First-principles data

Q: What does PBEsol give for ZnN6 in C2 ((001) plane strained biaxially by -3%)?
A: The direction-averaged hole mass mh (harmonic mean) is 1.569 m₀, the strain energy is 4.512 meV atom⁻¹ and the average in-plane stress (tensile positive) is -1.471 GPa.

Q: What does AM05 give for Cd3HgS4 in Pmm2?
A: The calculated band gap is 0.62 eV.

Q: What does PBEsol give for Ag2ScGaS4 in I-42m?
A: The single-crystal elastic constant C33 is 75.27 GPa, the single-crystal elastic constant C44 is 14.19 GPa, the isotropic Poisson ratio (VRH) is 0.426, the longitudinal sound velocity vl (polycrystalline) is 4.417 km s⁻¹, the isotropic aggregate VS is 1.585 km s⁻¹ and the θD from elastic constants is 191.1 K.

Task: estimate the LDA result for La2Cu3Al4Ge in P-4m2 (in the La2Au3Al4Ge lattice).
Answer: electronic density of states near the Fermi level (within about 0.2 eV) 0.451 states/eV per atom

Task: estimate the r2SCAN result for silicon ditelluride in I4/mcm (under an applied pressure of 3 GPa).
Answer: relative volume variation -5.793 %

Q: What does r2SCAN give for Pd2AlPb3 in Fmm2?
A: The electronic density of states near the Fermi level (within about 0.2 eV) is 0.379 states/eV per atom, the Voigt–Reuss–Hill shear modulus is 22.74 GPa, the Hill-averaged Young's modulus is 61.67 GPa, the isotropic Poisson ratio (VRH) is 0.356, the longitudinal sound velocity vl (polycrystalline) is 3.051 km s⁻¹ and the isotropic aggregate VS is 1.444 km s⁻¹.

Task: estimate the PBEsol result for K2TlAs in Amm2.
Answer: bulk modulus 17 GPa

Task: estimate the MACE-MPA-0 (machine-learned potential) result for BaSr2Cd3O6 in C2.
Answer: bulk modulus 64 GPa

Task: estimate the HSE06 result for MnCo3 in P63/mmc.
Answer: ΔHf -0.12 eV atom⁻¹

Task: estimate the PBEsol result for PtIr2NiGe4 in Pm.
Answer: ΔHf -0.42 eV atom⁻¹

Q: What does MACE-MPA-0 (machine-learned potential) give for MnTa3B4 in Pmm2?
A: The minimum optical phonon frequency ω_min at the Γ point (imaginary modes negative) is 117.4 cm-1.

Q: What does r2SCAN give for MgAgZn2Te4 in Ama2?
A: The density is 5.264 g/cm3, the mean nearest-neighbor separation is 2.667 Å, the a-axis length is 8.754 Å, the lattice parameter b is 8.936 Å, the c is 12.47 Å and the average distance from the Te site to its 4 nearest neighbors is 2.707 Å.